We ran LC-ωPBE-D3(BJ)/SMD//B3LYP-D4 on the aqueous cleavage of the Si-Sb bond of SiF3-SbH2 (a cluster model of antimony-doped silicon) by HF (3 further explicit waters, etchant at 1 mol/L, associative path) (remark: this method missed its lab check; the change with temperature is unreliable) and found that its log10(k_Eyring/s⁻¹) per bond at 80 °C with 1 mol/L etchant is 3.0.
We ran r2SCAN-D4/SMD//B3LYP-D4 on the aqueous oxidation of the Si-Sb bond of SiH2(OH)-SbH2 (a cluster model of antimony-doped silicon) by H2O2 with HF (3 further explicit waters, etchant at 1 mol/L, its parts already together, one-step oxidation) (remark: this method missed its lab check; the change with temperature is unreliable) and found that its per-bond log10 TST rate (rate in s⁻¹) for 1 M preassociated etchant at T = 80 °C is 2.8.
We ran PBE0-D3(BJ)/SMD//B3LYP-D4 on the oxidative attack of H2O2 on the Si–Ge bond of the Si(OH)3–Ge(GeH3)3 cluster model of SiGe in water (3 further explicit waters, etchant at 1 mol/L, multistep oxidation) (remark: this method missed its lab check; the change with temperature is unreliable; ωB97M-V's barriers for Ge and SiGe are far above those from measured etch rates) and found that its log10(k_Eyring/s⁻¹) per bond at 80 °C with 1 mol/L etchant is -0.3.
We ran PBE0-D3(BJ)/SMD//B3LYP-D4 on the aqueous cleavage of the Si-N bond of Si(NH2)F2-N(SiH3)2 (a cluster model of silicon nitride) by HO2⁻ (keeping its O-O bond) (3 further explicit waters, etchant at 1 mol/L, associative path) (remark: this method missed its lab check; the change with temperature is unreliable; probably overstates the barrier, as another protonated group would leave first; ωB97M-V's Si-N barriers are far below those from measured etch rates) and found that its log10(k_Eyring/s⁻¹) per bond at 80 °C with 1 mol/L etchant is 5.6.
We ran LC-ωPBE-D3(BJ)/SMD//B3LYP-D4 on silicon–oxygen bond rupture by F⁻ together with NH4⁺ in water for the Si(CH3)2(OH)–OSi(OH)3 cluster representing a low-k organosilicate (3 further explicit waters, etchant at 1 mol/L, its parts already together, associative path) (remark: this method missed its lab check; the change with temperature is unreliable) and found that its per-bond log10 TST rate (rate in s⁻¹) for 1 M preassociated etchant at T = 80 °C is -0.3.
We ran r2SCAN-D4/SMD//B3LYP-D4 on the aqueous cleavage of the Zn-O bond of Zn(OH)(H2O)2-OZn(OH)(H2O)2 (a cluster model of an oxide of In, Ga, Zn or Sn, such as IGZO or ITO) by oxalic acid (3 further explicit waters, etchant at 1 mol/L, a path on which the metal first binds the new group) (remark: this method missed its lab check; the change with temperature is unreliable; the metal has fewer neighbors than in many solids, so may react far more easily than its film; the metal may hold too few waters; ωB97M-V's barriers on metals are below measured ones; forms with a further bridge, which can be much lower, were left out) and found that its log10(k_Eyring/s⁻¹) per bond at 80 °C with 1 mol/L etchant is 7.7.
When hydrolytic cleavage of the zirconium–oxygen bond of the ZrO2 model compound Zr(OH)3-OZr(OH)3 by H3O⁺ in aqueous acid (6 further explicit waters, etchant at 1 mol/L, hydrolysis) is calculated with r2SCAN-D4/SMD//B3LYP-D4 (remark: this method missed its lab check; the change with temperature is unreliable; the metal has fewer neighbors than in many solids, so may react far more easily than its film; the metal may hold too few waters; ωB97M-V's barriers on metals are below measured ones; forms with a further bridge, which can be much lower, were left out), the log10(k_Eyring/s⁻¹) per bond at 80 °C with 1 mol/L etchant is 4.0 and the log10(k_Eyring/s⁻¹) per bond at 160 °C with 1 mol/L etchant is 5.6.
We ran PBE0-D3(BJ)/SMD//B3LYP-D4 on the reaction of HCl with YF2(H2O)–OY(OH)2(H2O) (model compound for Y2O3) that cleaves the Y–O linkage in aqueous solution (3 further explicit waters, etchant at 1 mol/L, its parts already together, a path on which the metal first binds the new group) (remark: this method missed its lab check; the change with temperature is unreliable; the metal has fewer neighbors than in many solids, so may react far more easily than its film; the metal may hold too few waters; ωB97M-V's barriers on metals are below measured ones; forms with a further bridge, which can be much lower, were left out) and found that its per-bond log10 TST rate (rate in s⁻¹) for 1 M preassociated etchant at T = 80 °C is 7.8.
When Si-O scission by H3PO4(aq) in SiF3-OHf(OH)3 (Hf silicate cluster) (3 further explicit waters, etchant at 1 mol/L, associative path) is calculated with r2SCAN-D4/SMD//B3LYP-D4 (remark: this method missed its lab check; the change with temperature is unreliable; the metal has fewer neighbors than in many solids, so may react far more easily than its film; the metal may hold too few waters; forms with a further bridge, which can be much lower, were left out), the log10(k_Eyring/s⁻¹) per bond at 80 °C with 1 mol/L etchant is 4.4 and the log10(k_Eyring/s⁻¹) per bond at 160 °C with 1 mol/L etchant is 6.1.
We ran PBE0-D3(BJ)/SMD//B3LYP-D4 on F⁻ attack on a Si(OH)2F-OSi(OH)3 cluster representing SiO2 with Si–O bond rupture in aqueous medium (no further explicit waters, etchant at 1 mol/L, associative path) (remark: this method missed its lab check; the change with temperature is unreliable; with so few waters the barrier may be far off) and found that its log10(k_Eyring/s⁻¹) per bond at 80 °C with 1 mol/L etchant is 3.2.
We ran PBE0-D3(BJ)/SMD//B3LYP-D4 on the aqueous cleavage of the Si-O bond of Si-OH at a corner of the cage Si4O6, whose other corners bear H (a cluster model of SiO2) by acid hydrolysis with H3O⁺ (3 further explicit waters, etchant at 1 mol/L, associative path) (remark: this method missed its lab check; the change with temperature is unreliable; probably too high, as the hydronium must stay beside the bond) and found that its log10(k_Eyring/s⁻¹) per bond at 80 °C with 1 mol/L etchant is 0.7 and its log10(k_Eyring/s⁻¹) per bond at 160 °C with 1 mol/L etchant is 1.0.
When the aqueous cleavage of the Si-B bond of SiH2(OH)-BH3⁻ (a cluster model of boron-doped silicon) by water (helped by NH3) (3 further explicit waters, etchant at 1 mol/L, direct path with no adduct) is calculated with r2SCAN-D4/SMD//B3LYP-D4 (remark: this method missed its lab check; the change with temperature is unreliable), the log10(k_Eyring/s⁻¹) per bond at 80 °C with 1 mol/L etchant is -6.5.
When the NH3-promoted aqueous-phase hydrolysis of the Si-Ge linkage in the Si(GeH3)2(OH)-GeH3 cluster representing SiGe (3 further explicit waters, etchant at 1 mol/L, direct path with no adduct) is calculated with ωB97M-V/C-PCM//B3LYP-D4 (remark: this method missed its lab check; the change with temperature is unreliable; ωB97M-V's barriers for Ge and SiGe are far above those from measured etch rates), the log10(k_Eyring/s⁻¹) per bond at 80 °C with 1 mol/L etchant is 3.3.
We ran ωB97M-V/C-PCM//B3LYP-D4 on the aqueous cleavage of the Si-O bond of SiF-O at a corner of the cube Si8O12, whose other corners bear H (a cluster model of SiO2) by H3PO4 (3 further explicit waters, etchant at 1 mol/L, associative path) (remark: this method missed its lab check; the change with temperature is unreliable) and found that its log10(k_Eyring/s⁻¹) per bond at 80 °C with 1 mol/L etchant is -0.8 and its log10(k_Eyring/s⁻¹) per bond at 160 °C with 1 mol/L etchant is -0.4.
We ran ωB97M-V/C-PCM//B3LYP-D4 on Ga-O bond breaking by H2O2(aq), without O-O scission, in Ga2O3 modeled as a Ga(OH)F(H2O)-OGa(OH)2(H2O) cluster (3 further explicit waters, etchant at 1 mol/L, a path on which the metal first binds the new group) (remark: this method missed its lab check; the change with temperature is unreliable; the metal has fewer neighbors than in many solids, so may react far more easily than its film; the metal may hold too few waters; ωB97M-V's barriers on metals are below measured ones; forms with a further bridge, which can be much lower, were left out) and found that its log10(k_Eyring/s⁻¹) per bond at 80 °C with 1 mol/L etchant is 6.3.
When the aqueous oxidation of the Si-Si bond of SiH3-SiH3 (a cluster model of silicon) by H2O2 (2 further explicit waters, etchant at 1 mol/L, multistep oxidation) is calculated with LC-ωPBE-D3(BJ)/SMD//B3LYP-D4 (remark: this method missed its lab check; the change with temperature is unreliable), the log10(k_Eyring/s⁻¹) per bond at 80 °C with 1 mol/L etchant is -7.9.
When the aqueous cleavage of the Si-N bond of Si(NHSiH3)2(OH)-NHSiH3 (a cluster model of silicon nitride) by HO2⁻ (keeping its O-O bond) (3 further explicit waters, etchant at 1 mol/L, associative path) is calculated with LC-ωPBE-D3(BJ)/SMD//B3LYP-D4 (remark: this method missed its lab check; the change with temperature is unreliable; ωB97M-V's Si-N barriers are far below those from measured etch rates), the log10(k_Eyring/s⁻¹) per bond at 80 °C with 1 mol/L etchant is 4.0.
When F⁻ attack on a SiH2F-GeH3 cluster representing SiGe with Si–Ge bond rupture in aqueous medium (3 further explicit waters, etchant at 1 mol/L, associative path) is calculated with PBE0-D3(BJ)/SMD//B3LYP-D4 (remark: this method missed its lab check; the change with temperature is unreliable; ωB97M-V's barriers for Ge and SiGe are far above those from measured etch rates), the log10(k_Eyring/s⁻¹) per bond at 80 °C with 1 mol/L etchant is 5.4.
We ran LC-ωPBE-D3(BJ)/SMD//B3LYP-D4 on the aqueous cleavage of the Si-N bond of Si(OSiH3)3-NHSiH3 (a cluster model of silicon oxynitride) by H2PO4⁻ (3 further explicit waters, etchant at 1 mol/L, associative path) (remark: this method missed its lab check; the change with temperature is unreliable; ωB97M-V's Si-N barriers are far below those from measured etch rates) and found that its log10(k_Eyring/s⁻¹) per bond at 80 °C with 1 mol/L etchant is 2.6 and its log10(k_Eyring/s⁻¹) per bond at 160 °C with 1 mol/L etchant is 2.3.
When the aqueous-phase oxidation of SiH(SiH3)F-SiH3 (a model cluster for silicon) by ClO⁻ at the Si-Si bond (3 further explicit waters, etchant at 1 mol/L, multistep oxidation) is calculated with LC-ωPBE-D3(BJ)/SMD//B3LYP-D4 (remark: this method missed its lab check; the change with temperature is unreliable; only the oxidant's O transfer was searched, and its Cl transfer may be much faster), the log10(k_Eyring/s⁻¹) per bond at 80 °C with 1 mol/L etchant is 2.5.
When F⁻ attack on a GeH2(SiH3)-SiH3 cluster representing SiGe with Ge–Si bond rupture in aqueous medium (1 further explicit water, etchant at 1 mol/L, direct path with no adduct) is calculated with DLPNO-CCSD(T)/CBS//B3LYP-D4 plus ωB97M-V/SMD solvation (remark: this method missed its lab check; the change with temperature is unreliable; with so few waters the barrier may be far off; ωB97M-V's barriers for Ge and SiGe are far above those from measured etch rates), the log10(k_Eyring/s⁻¹) per bond at 80 °C with 1 mol/L etchant is -10.9.
When Si nitride Si-N bond cleavage by H2F3⁻ (Si(NHSiH3)F2-NHSiH3 cluster, aqueous phase) (3 further explicit waters, etchant at 1 mol/L, associative path) is calculated with PBE0-D3(BJ)/SMD//B3LYP-D4 (remark: this method missed its lab check; the change with temperature is unreliable; rough, as its top isn't a saddle; ωB97M-V's Si-N barriers are far below those from measured etch rates), the log10(k_Eyring/s⁻¹) per bond at 80 °C with 1 mol/L etchant is 4.3.
We ran r2SCAN-D4/SMD//B3LYP-D4 on Ta-O bond breaking by H2O in the water-solvated TaO(OH)2-OTaO(OH)2 cluster model of Ta2O5 (no further explicit waters, etchant at 1 mol/L, hydrolysis) (remark: this method missed its lab check; the change with temperature is unreliable; the metal has fewer neighbors than in many solids, so may react far more easily than its film; the metal may hold too few waters; ωB97M-V's barriers on metals are below measured ones; forms with a further bridge, which can be much lower, were left out) and found that its base-10 logarithm of the per-bond Eyring rate (s⁻¹) in neat water at 80 °C is 5.9 and its base-10 logarithm of the per-bond Eyring rate (s⁻¹) in neat water at 160 °C is 7.1.
When the Ge–Si bond oxidation reaction between GeH3-SiH3 (cluster representation of SiGe) and the aqueous H2O2/HCl system (3 further explicit waters, etchant at 1 mol/L, its parts already together, one-step oxidation) is calculated with LC-ωPBE-D3(BJ)/SMD//B3LYP-D4 (remark: this method missed its lab check; the change with temperature is unreliable; ωB97M-V's barriers for Ge and SiGe are far above those from measured etch rates), the per-bond log10 TST rate (rate in s⁻¹) for 1 M preassociated etchant at T = 80 °C is -11.2.
We ran ωB97M-V/SMD//B3LYP-D4 on the aqueous cleavage of the Si-Ge bond of SiH2F-GeH3 (a cluster model of SiGe) by OH⁻ (3 further explicit waters, etchant at 1 mol/L, associative path) (remark: this method missed its lab check; the change with temperature is unreliable; rough, as its top isn't a saddle; ωB97M-V's barriers for Ge and SiGe are far above those from measured etch rates) and found that its log10(k_Eyring/s⁻¹) per bond at 80 °C with 1 mol/L etchant is 7.0.
We ran r2SCAN-D4/SMD//B3LYP-D4 on the aqueous cleavage of the Si-Si bond of Si(SiH3)(OH)2-SiH3 (a cluster model of silicon) by F⁻ (1 further explicit water, etchant at 1 mol/L, associative path) (remark: this method missed its lab check; the change with temperature is unreliable; with so few waters the barrier may be far off) and found that its log10(k_Eyring/s⁻¹) per bond at 80 °C with 1 mol/L etchant is 9.2.
When aqueous-phase Ge–O hydrolysis of Ge(OH)F2-OSiH3, a cluster mimicking the oxide on SiGe, with H3O⁺ as the acid (3 further explicit waters, etchant at 1 mol/L, associative path) is calculated with LC-ωPBE-D3(BJ)/SMD//B3LYP-D4 (remark: this method missed its lab check; the change with temperature is unreliable; probably too high, as the hydronium must stay beside the bond), the log10(k_Eyring/s⁻¹) per bond at 80 °C with 1 mol/L etchant is 2.9 and the log10(k_Eyring/s⁻¹) per bond at 160 °C with 1 mol/L etchant is 2.8.
We ran LC-ωPBE-D3(BJ)/SMD//B3LYP-D4 on the Si-O bond-breaking step in wet etching of Al silicate by aqueous HF2⁻ (cluster model Si(OH)3-OAl(OH)2(H2O)) (3 further explicit waters, etchant at 1 mol/L, associative path) (remark: this method missed its lab check; the metal has fewer neighbors than in many solids, so may react far more easily than its film; the metal may hold too few waters; forms with a further bridge, which can be much lower, were left out) and found that its log10(k_Eyring/s⁻¹) per bond at 25 °C with 1 mol/L etchant is 2.5.
We ran LC-ωPBE-D3(BJ)/SMD//B3LYP-D4 on the aqueous cleavage of the Si-N bond of Si(NH2)(OH)2-N(SiH3)2 (a cluster model of silicon nitride) by H2F3⁻ (3 further explicit waters, etchant at 1 mol/L, associative path) (remark: this method missed its lab check; the change with temperature is unreliable; probably overstates the barrier, as another protonated group would leave first; ωB97M-V's Si-N barriers are far below those from measured etch rates) and found that its log10(k_Eyring/s⁻¹) per bond at 80 °C with 1 mol/L etchant is 7.9.
When the rupture of the Si–Cl bond of the post-halogen-etch silicon model cluster Si(SiH3)3–Cl by HF(aq) (2 further explicit waters, etchant at 1 mol/L, associative path) is calculated with ωB97M-V/C-PCM//B3LYP-D4 (remark: this method missed its lab check; the change with temperature is unreliable), the log10(k_Eyring/s⁻¹) per bond at 80 °C with 1 mol/L etchant is 0.2.
When oxidation of Si(SiH3)(OH)2-H at its Si-H bond by H2O2 with added HF in aqueous solution (cluster model of Si) (3 further explicit waters, etchant at 1 mol/L, its parts already together, multistep oxidation) is calculated with PBE0-D3(BJ)/SMD//B3LYP-D4 (remark: this method missed its lab check; the change with temperature is unreliable), the per-bond log10 TST rate (rate in s⁻¹) for 1 M preassociated etchant at T = 80 °C is -1.8.
When the reaction of H3PO4 with AlCl2(H2O)–NHAl(OH)2(H2O) (model compound for AlN) that cleaves the Al–N linkage in aqueous solution (3 further explicit waters, etchant at 1 mol/L, a path on which the metal first binds the new group) is calculated with LC-ωPBE-D3(BJ)/SMD//B3LYP-D4 (remark: this method missed its lab check; the change with temperature is unreliable; the metal has fewer neighbors than in many solids, so may react far more easily than its film; the metal may hold too few waters; ωB97M-V's barriers on metals are below measured ones; forms with a further bridge, which can be much lower, were left out), the log10(k_Eyring/s⁻¹) per bond at 80 °C with 1 mol/L etchant is 4.1 and the log10(k_Eyring/s⁻¹) per bond at 160 °C with 1 mol/L etchant is 5.9.